Computed values

ordered Mg<sub>0.75</sub>Hg<sub>0.25</sub>S<sub>0.5</sub>Se<sub>0.25</sub>Te<sub>0.25</sub> in No. 8 by HISS -> electron effective mass 0.21 mₑ